V4Al23 (P6_3/mmc, #194) by r2SCAN meta-GGA -> avg. Bader vol. (V) 14.9 Å3, avg. Bader vol. (Al) 15.9 Å3
PdPtGe2 (P2_1/m, #11) by r2SCAN meta-GGA -> avg. Bader vol. (Pd) 16.8 Å3, avg. Bader vol. (Pt) 19.4 Å3, avg. Bader vol. (Ge) 14.5 Å3
SmRh4B4 (P4_2/nmc, #137) by r2SCAN meta-GGA -> avg. Bader vol. (Sm) 15.5 Å3, avg. Bader vol. (Rh) 14.7 Å3, avg. Bader vol. (B) 7.9 Å3
EuCd(OH)2Cl2 (P3m1, #156) by r2SCAN meta-GGA -> avg. Bader vol. (Eu) 18.6 Å3, avg. Bader vol. (Cd) 17.2 Å3, avg. Bader vol. (O) 16.1 Å3, avg. Bader vol. (H) 2.5 Å3, avg. Bader vol. (Cl) 29.5 Å3
CH8BeF4LiNO (P21/c) by r2SCAN+rVV10 -> avg. Bader vol. (F) 15.3 Å3
Ca3SiO5 (Cm) by r2SCAN meta-GGA -> avg. Bader vol. (Ca) 12.1 Å3, avg. Bader vol. (Si) 2.8 Å3, avg. Bader vol. (O) 16.0 Å3
Cs2TiBr4Cl2 (C2/m, #12) by r2SCAN+rVV10 -> avg. Bader vol. (Cs) 36.4 Å3, avg. Bader vol. (Ti) 8.8 Å3, avg. Bader vol. (Br) 35.3 Å3, avg. Bader vol. (Cl) 30.7 Å3
Cs2SrCo3F12 (C2/m, #12) by r2SCAN+U -> avg. Bader vol. (Cs) 36.1 Å3, avg. Bader vol. (Sr) 16.6 Å3, avg. Bader vol. (Co) 7.9 Å3, avg. Bader vol. (F) 14.8 Å3
CaMnCoGe2 (I-4m2, #119) by r2SCAN meta-GGA -> avg. Bader vol. (Ca) 13.4 Å3, avg. Bader vol. (Mn) 13.6 Å3, avg. Bader vol. (Co) 15.4 Å3, avg. Bader vol. (Ge) 22.1 Å3
NiAuAs2 (P-3m1, #164) by r2SCAN meta-GGA -> avg. Bader vol. (Ni) 11.0 Å3, avg. Bader vol. (Au) 20.8 Å3, avg. Bader vol. (As) 18.1 Å3
Sr2Pt4InSb3 (P-4m2, #115) by r2SCAN meta-GGA -> avg. Bader vol. (Sr) 19.1 Å3, avg. Bader vol. (Pt) 26.1 Å3, avg. Bader vol. (In) 19.8 Å3, avg. Bader vol. (Sb) 23.1 Å3
YAlO3 (R-3c, #167) by r2SCAN meta-GGA -> avg. Bader vol. (Y) 11.9 Å3, avg. Bader vol. (Al) 3.0 Å3, avg. Bader vol. (O) 11.8 Å3
C6H8N2O2S2 (P21/c) by r2SCAN+rVV10 -> avg. Bader vol. (C) 8.8 Å3, avg. Bader vol. (H) 6.1 Å3, avg. Bader vol. (O) 18.6 Å3, avg. Bader vol. (N) 13.5 Å3, avg. Bader vol. (S) 15.4 Å3
CaAg4Ga2 (R-3m, #166) by r2SCAN meta-GGA -> avg. Bader vol. (Ca) 14.6 Å3, avg. Bader vol. (Ag) 20.5 Å3, avg. Bader vol. (Ga) 20.6 Å3
CaYTi2O6 (Pc, #7) by r2SCAN+U -> avg. Bader vol. (Ca) 11.3 Å3, avg. Bader vol. (Y) 12.2 Å3, avg. Bader vol. (Ti) 7.2 Å3, avg. Bader vol. (O) 12.7 Å3
RhCu3 (Cmmm) by r2SCAN meta-GGA -> avg. Bader vol. (Rh) 15.1 Å3, avg. Bader vol. (Cu) 11.2 Å3
Ba6Sr3Ca2 (C2/m, #12) by r2SCAN meta-GGA -> avg. Bader vol. (Ba) 55.8 Å3, avg. Bader vol. (Sr) 64.4 Å3, avg. Bader vol. (Ca) 65.6 Å3
SrCa2Mg2In2 (R-3m) by r2SCAN meta-GGA -> avg. Bader vol. (Sr) 23.7 Å3, avg. Bader vol. (Ca) 18.0 Å3, avg. Bader vol. (Mg) 14.3 Å3, avg. Bader vol. (In) 65.5 Å3
Cs2KTlCl4 (P2/m, #10) by r2SCAN+rVV10 -> avg. Bader vol. (Cs) 38.9 Å3, avg. Bader vol. (K) 22.1 Å3, avg. Bader vol. (Tl) 33.3 Å3, avg. Bader vol. (Cl) 37.6 Å3
MgAl2H8 (P-3m1) by r2SCAN+rVV10 -> avg. Bader vol. (Mg) 5.9 Å3, avg. Bader vol. (Al) 5.9 Å3, avg. Bader vol. (H) 14.4 Å3
Zr6CrTe2 (P-62m) by r2SCAN meta-GGA -> avg. Bader vol. (Zr) 18.7 Å3, avg. Bader vol. (Cr) 22.6 Å3, avg. Bader vol. (Te) 30.6 Å3
TlInW2O8 (C2/c, #15) by r2SCAN meta-GGA -> avg. Bader vol. (Tl) 24.1 Å3, avg. Bader vol. (In) 11.8 Å3, avg. Bader vol. (W) 9.0 Å3, avg. Bader vol. (O) 12.7 Å3
V2Rh9Zn (P4/mmm) by r2SCAN meta-GGA -> avg. Bader vol. (V) 9.0 Å3, avg. Bader vol. (Rh) 14.9 Å3, avg. Bader vol. (Zn) 10.6 Å3
Zr2NiAl (P-1, #2) by r2SCAN meta-GGA -> avg. Bader vol. (Zr) 16.8 Å3, avg. Bader vol. (Ni) 20.6 Å3, avg. Bader vol. (Al) 17.3 Å3